{"compound": "RbAlVF₆", "space_group": "Imma", "method": "r²SCAN+U", "energy above the ground-state hull [meV per atom]": 0.0, "calculated density [g/cc]": 3.58}
{"compound": "V2OF5", "space_group": "P1", "method": "r²SCAN+U", "elastic constant C44 [GPa]": 27.2, "elastic constant C55 [GPa]": 87.6, "elastic constant C66 [GPa]": 26.1, "elastic constant C14 [GPa]": 3.3, "elastic constant C15 [GPa]": 0.5, "elastic constant C16 [GPa]": -15.6}
{"compound": "Li₂Mg[B₆O₇(OH)₆]₂·2H₂O", "space_group": "P1̄", "method": "r²SCAN+rVV10", "electron effective mass m* (in-plane) [m_0]": 0.59, "electron density-of-states effective mass [m_0]": 0.59, "electron effective density of states (Nc) at 300 K [per cm³]": 1.1e+19, "spacing of the two lowest CBs [eV]": 1.60, "valence-band hole effective mass [m_0]": 27, "effective hole mass in the layer plane [m_0]": 23}
{"compound": "TlAgSeS", "space_group": "I2₁2₁2₁", "method": "r²SCAN+rVV10", "density of states at the Fermi level with spin-orbit coupling [per eV per atom]": 0.006}
{"compound": "Pu₂Br₂Cl₃", "space_group": "C2/m", "method": "r²SCAN+rVV10 shifted to the HSE06 gap", "principal refractive index at 589 nm (axis inclined 52° to c)": 1.81, "refractive index at 589 nm for light polarized at 31° to a": 2.28, "n_b(589 nm)": 2.30}
{"compound": "La₅Au₂Zn", "space_group": "I4/mcm", "method": "r²SCAN", "total magnetic moment per atom [μB/atom]": 0.1}
{"compound": "NaBa₄Al₂B₈O₁₈Cl₃", "space_group": "P4₂nm", "method": "r²SCAN", "average electron effective mass [m_0]": 0.60}
{"compound": "Ti₂AlSn₃", "space_group": "Amm2", "method": "r²SCAN", "interband part of Im ε(ω) at a photon energy of 3 eV": 21, "interband part of Im ε(ω) at a photon energy of 5 eV": 15}
{"compound": "Sr₁₂Zn₂Co₆O₂₅", "space_group": "C2/m", "method": "r²SCAN+U", "number of electrons in occupied 3d states per Zn atom": 9.9, "Zn 3d-band center vs. VBM (occupied states) [eV]": -5.26, "number of electrons in occupied 3d states per Co atom": 6.8, "Co 3d-band center vs. VBM (occupied states) [eV]": -4.69, "number of electrons in occupied 2p states per O atom": 5.2, "O 2p-band center vs. VBM (occupied states) [eV]": -2.15}
{"compound": "CaNiCu₂Ga₄", "space_group": "R3̄m", "method": "r²SCAN", "CIELAB lightness L*": 76, "CIE 1976 a* coordinate": 6, "CIE 1976 b* coordinate": -1, "CIELAB chroma": 6}
{"compound": "K₃NaAu₂As₂", "space_group": "Pm", "method": "r²SCAN+rVV10", "electron density-of-states effective mass [m_0]": 0.40, "electron effective density of states (Nc) at 300 K [per cm³]": 6.4e+18, "spacing of the two lowest CBs [eV]": 0.57, "valence-band hole effective mass [m_0]": 1.8, "density-of-states mass m_d* for holes [m_0]": 1.9, "effective density of states in the valence band at 300 K [per cm³]": 6.4e+19}
{"compound": "TiBr₂", "space_group": "P6₃mc", "method": "r²SCAN+U+rVV10", "hole effective mass in the ab plane [m_0]": 5.1}
{"compound": "TiNi4Ga", "space_group": "C2/m", "method": "r²SCAN", "number of electrons in occupied 3d states per Ti atom": 3.0, "band center ε_3d − E_F of occupied Ti states [eV]": -2.55, "number of electrons in occupied 3d states per Ni atom": 8.9, "band center ε_3d − E_F of occupied Ni states [eV]": -2.00, "number of electrons in occupied 4s states per Ga atom": 1.3, "band center ε_4s − E_F of occupied Ga states [eV]": -7.67}
{"compound": "CsMo₃Se₃", "space_group": "P6₃/m", "method": "HSE06", "theoretical bandgap [eV]": 0.0}
{"compound": "AgNO₃", "space_group": "P2₁2₁2", "method": "r²SCAN", "ΔE(VB1–VB2) [eV]": 0.00}
{"compound": "Ta3WMn8", "space_group": "P1", "method": "r²SCAN", "Ta 5d PDOS at E_F (states/eV/Ta atom)": 0.87, "W 5d PDOS at E_F (states/eV/W atom)": 0.83, "Mn 3d PDOS at E_F (states/eV/Mn atom)": 0.75}